Simulation summary

Compound  Space group  Method  Result
Ag1 Rb3  #147  r2SCAN meta-GGA  calculated density 2.11 g/cm^3; cohesive energy Ec 1.25 eV per atom
NaCa2Y2AsS4  C2/m  r2SCAN+rVV10  calculated density 3.49 g/cm^3; formation energy ΔEcp relative to the most competing phases 52 meV per atom; cohesive energy Ec 5.13 eV per atom
LaCoSn  P4/nmm  r2SCAN meta-GGA  calculated density 7.05 g/cm^3; formation energy ΔEcp relative to the most competing phases 97 meV per atom; cohesive energy Ec 4.49 eV per atom; N(EF) 0.43 per eV per atom
C2 Ti1 W1  #166  r2SCAN meta-GGA  calculated density 10.42 g/cm^3; formation energy ΔEcp relative to the most competing phases 110 meV per atom; cohesive energy Ec 7.47 eV per atom; N(EF) 0.29 per eV per atom